First-principles data

Si, nearest-neighbor Pt_Si–Sn_Si pair, charge -1, spin 1/2, about C1 symmetry, nucleus: Si with 1 Pt at 2.31 Å and 3 Si at 2.33 to 2.37 Å, 2.31 Å from the atom with the most spin
functional: hybrid DFT (HSE06)
remark: sensitive to the k-mesh; rough, as it's sensitive to the k-mesh; the isotropic part lacks core polarization
isotropic hyperfine constant a(²⁹Si): -119 MHz
axial spin-dipolar term b of the ²⁹Si A-tensor (A∥ = a_iso + 2b): -18.3 MHz

4H-SiC, Pt_Si, 4H polytype, charge +1, spin 1/2, on the hexagonal site of Si, about Cs symmetry, nucleus: Si with 4 C at 1.87 to 1.90 Å, 3.14 Å from the atom with the most spin
functional: PBEsol on HSE06 geometries
remark: the isotropic part lacks core polarization
isotropic hyperfine constant a(²⁹Si): -20.2 MHz
axial spin-dipolar term b of the ²⁹Si A-tensor (A∥ = a_iso + 2b): -1.51 MHz